## BiYO2I2, freestanding sheet
DFT-r2SCAN results
lattice constant a: 3.970 Å
height between the outermost atoms: 6.084 Å

## CdSiP2 [I-42d], Se substituting for Cd, 1 in 10
DFT-r2SCAN results
lattice constant a: 5.749 Å
lattice constant c: 10.31 Å
mean distance from the doped site to its 4 nearest neighbours: 2.670 Å
change in volume per atom: 0.286 %

## ReMo2NbTe8 [Pmm2, orthorhombic], Se_Te (site 4 of 4), 1 out of 32
r2SCAN+rVV10 results
lattice constant a: 3.554 Å
lattice constant b: 14.18 Å
lattice constant c: 6.132 Å
mean distance from the doped site to its 3 nearest neighbours: 2.546 Å
change in volume per atom: -0.531 %

## Zr2S3 [R-3], Sc substituting for Zr (site 2 of 3), 1 in 16
DFT-r2SCAN results
lattice constant a: 6.288 Å
lattice constant c: 18.53 Å
mean distance from the doped site to its 6 nearest neighbours: 2.583 Å
change in volume per atom: 0.232 %

## TaRuCoAl [F-43m], Ir substituting for Co, 1 in 8
DFT-PBEsol results
lattice constant a: 6.045 Å
mean distance from the doped site to its 8 nearest neighbours: 2.662 Å
change in volume per atom: 1.042 %

## KGaSe2 [C2/c], As substituting for Se, 1 in 16
DFT-HSE06 results
lattice constant a: 8.561 Å
lattice constant b: 10.94 Å
lattice constant c: 6.307 Å
mean distance from the doped site to its 2 nearest neighbours: 2.456 Å
change in volume per atom: 0.674 %

## W4STe7 [Pm, monoclinic]
r2SCAN+rVV10 results
lattice constant a: 6.037 Å
lattice constant b: 3.489 Å
lattice constant c: 14.14 Å

## chalcopyrite zinc germanium diarsenide, Sn_Ge, 1 out of 8
DFT-r2SCAN results
lattice constant a: 5.703 Å
lattice constant c: 11.25 Å
mean distance from the doped site to its 4 nearest neighbours: 2.589 Å
change in volume per atom: 1.514 %

## WFeIr2 [P4/mmm]
DFT-PBEsol results
lattice constant a: 3.771 Å
lattice constant c: 3.776 Å

## L21 Co2FeGe, Ga_Ge, 1 out of 8
DFT-r2SCAN results
lattice constant a: 5.697 Å
mean distance from the doped site to its 8 nearest neighbours: 2.484 Å
change in volume per atom: -0.330 %

## zircon-type lutetium vanadate, P_O, 4.17% P doping
DFT-HSE06 results
lattice constant a: 7.128 Å
lattice constant c: 6.262 Å
mean distance from the doped site to its nearest neighbour: 2.105 Å
change in volume per atom: 3.494 %

## Li2PdTeO6 [R3]
DFT-r2SCAN results
lattice constant a: 5.124 Å
lattice constant c: 14.27 Å

## Pd5Ti3 [P4/mmm, tetragonal], Cd_Pd (next to 2 Pd and 8 Ti), 1 out of 20
DFT-r2SCAN results
lattice constant a: 3.286 Å
lattice constant c: 11.50 Å
mean distance from the doped site to its 10 nearest neighbours: 2.844 Å
change in volume per atom: 1.081 %

## AlScN2 [P2/m, monoclinic]
DFT-r2SCAN results
lattice constant a: 5.267 Å
lattice constant b: 3.035 Å
lattice constant c: 10.07 Å

## Y2CN2O2 [P6_3/mmc, hexagonal]
DFT-r2SCAN results
lattice constant a: 3.707 Å
lattice constant c: 16.37 Å

## La3CuGeS7 [P63], Cd substituting for Cu, 1 in 4
DFT-r2SCAN results
lattice constant a: 10.43 Å
lattice constant c: 5.888 Å
mean distance from the doped site to its 3 nearest neighbours: 2.468 Å
change in volume per atom: 0.755 %

## Cu9NiPt2 [P-3m1, trigonal]
DFT-PBEsol results
lattice constant a: 5.137 Å
lattice constant c: 6.267 Å

## Zn3HgSe4 [Pmn2_1, orthorhombic], Cd_Zn (site 2 of 2), 16.7% Cd doping
DFT-HSE06 results
lattice constant a: 8.305 Å
lattice constant b: 7.168 Å
lattice constant c: 6.796 Å
mean distance from the doped site to its 4 nearest neighbours: 2.641 Å
change in volume per atom: 2.843 %

## Sn6Nb6Ca [P6/mmm, hexagonal]
DFT-r2SCAN results
lattice constant a: 5.789 Å
lattice constant c: 9.718 Å

## Tl2Te3 (dithallium tritelluride) [C2/m, monoclinic]
DFT-PBEsol results
lattice constant a: 10.31 Å
lattice constant b: 8.128 Å
lattice constant c: 4.268 Å

## LaInO3 (lanthanum indium oxide) [P6_3/mmc, hexagonal], Y_La, 1 out of 6
DFT-r2SCAN results
lattice constant a: 3.797 Å
lattice constant c: 12.35 Å
mean distance from the doped site to its 6 nearest neighbours: 2.304 Å
change in volume per atom: -1.787 %

## HfTiCu3 [P4/nmm]
DFT-r2SCAN results
lattice constant a: 3.194 Å
lattice constant c: 14.27 Å

## ScSb5Se6Te3 [Cm, monoclinic]
HSE06+D3 results
lattice constant a: 19.93 Å
lattice constant b: 4.052 Å
lattice constant c: 13.67 Å
density: 5.908 g/cm³
mean distance to the nearest neighbour: 2.815 Å
β of the conventional cell: 129.7 °

## Ni4BaO8 [R-3m, rhombohedral], Mg_Ni (site 2 of 2), 1 out of 8
DFT-r2SCAN results
lattice constant a: 5.639 Å
lattice constant c: 18.79 Å
mean distance from the doped site to its 6 nearest neighbours: 1.998 Å
change in volume per atom: -2.128 %

## In4Se3S [P3m1], Br substituting for Se (site 3 of 3), 8.33% Br
r2SCAN+D3(BJ) results
lattice constant a: 3.997 Å
lattice constant c: 16.72 Å
mean distance from the doped site to its 3 nearest neighbours: 2.872 Å
change in volume per atom: 0.497 %

## In2Au3Sb [Cmcm, orthorhombic]
DFT-r2SCAN results
lattice constant a: 13.04 Å
lattice constant b: 7.477 Å
lattice constant c: 5.605 Å
density: 11.46 g/cm³
mean distance to the nearest neighbour: 2.813 Å
shortest distance between two atoms: 2.802 Å

## MgZn5S3Se3 [Cm]
DFT-r2SCAN results
lattice constant a: 14.59 Å
lattice constant b: 3.941 Å
lattice constant c: 9.384 Å
β of the conventional cell: 105.5 °

## Cu5Au6 [Immm, orthorhombic]
DFT-r2SCAN results
lattice constant a: 4.007 Å
lattice constant b: 7.010 Å
lattice constant c: 12.00 Å

## CuPd2Pt3 [P-3m1, trigonal]
DFT-r2SCAN results
lattice constant a: 2.745 Å
lattice constant c: 13.45 Å
density: 16.29 g/cm³
mean distance to the nearest neighbour: 2.687 Å
shortest distance between two atoms: 2.628 Å

## Al3CuAs2Se2 [P-4m2, tetragonal], P_As, 1 out of 8
DFT-r2SCAN results
lattice constant a: 3.963 Å
lattice constant c: 11.24 Å
mean distance from the doped site to its 4 nearest neighbours: 2.382 Å
change in volume per atom: -0.699 %

## ReTl2Br6 [C2/m, monoclinic]
r2SCAN+rVV10 results
remark: not the ground state
lattice constant a: 12.49 Å
lattice constant b: 7.218 Å
lattice constant c: 6.061 Å

## Nb2Se9 [C2/c, monoclinic]
r2SCAN+D3(BJ) results
lattice constant a: 10.93 Å
lattice constant b: 12.74 Å
lattice constant c: 8.189 Å